Within r2SCAN+rVV10 with HSE06 band edges, a Sb-site vacancy (V_Sb) in InSbSe in Cm (site 2a at 0.68 0 0.56) is found to have a ZPL (h⁺ capture at q = -1) of 0.95 eV, a lattice reorganization energy λ (h⁺ capture, initial q = -1) of 0.14 eV, a mean phonon energy ħω for hole capture at q = -1 of 16 meV, a classical hole capture barrier (q = -1) of 1.24 eV, a free-to-bound emission peak (radiative hole capture, initial q = -1) of 0.82 eV and a 300 K emission peak width (FWHM) for capture of a VBM hole by the -1 charge state of 0.20 eV.

The (001) surface plane of lanthanum chromium nitride La2CrN4 in Pnma (La termination above 2 N, from the bulk band edges) was studied in DFT (r2SCAN), where its conduction band minimum below the vacuum level equals 1.46 eV.

Mg substituting for Cu (Mg_Cu) in AgCuHgGeS4 in I-4 was studied in r2SCAN with HSE06 band edges, where its donor level (+/0) above Ev equals 1.03 eV and its donor level (+/0) below Ec equals 0.01 eV.

Within hybrid DFT (HSE06), O vacancy in SrCu2O2 in I41/amd is found to have a double donor level (2+/+) above Ev of 0.18 eV, a double donor level (2+/+) below Ec of 3.01 eV, a donor level (+/0) above Ev of 0.72 eV and a donor level (+/0) below Ec of 2.47 eV.